DFT results

Hf2NbWC4 [C2/m] by HSE06 (remark: doubtful: it includes the strain energy of another functional's geometry) => energy of formation -0.69 eV per atom